Computed values

r2SCAN+rVV10 run on HBr adsorbed on bare InP(110), coverage 0.68 per nm², intact (remark: at best metastable, as a reacted form is lower in r2SCAN+rVV10) finished: shortest adsorbate–surface Br–In distance = 3.05 angstrom, largest change in Br-H bond length on adsorption = 0.011 angstrom
LC-ωPBE-D3(BJ)/SMD//B3LYP-D4 run on the aqueous cleavage of the Al-O bond of AlF2(H2O)-OAl(OH)2(H2O) (a cluster model of Al2O3) by HF, 3 further explicit waters, etchant at 1 mol/L, a path on which the metal first binds the new group (remark: this method missed its lab check; the metal has fewer neighbors than in many solids, so may react far more easily than its film; the metal may hold too few waters; ωB97M-V's barriers on metals are below measured ones; forms with a further bridge, which can be much lower, were left out) finished: activation free energy at 25 °C (largest rise from the reactants or any earlier minimum) = 29.7 kJ/mol, log10 of the Eyring rate constant per bond (s⁻¹) at 25 °C and 1 M etchant = 7.6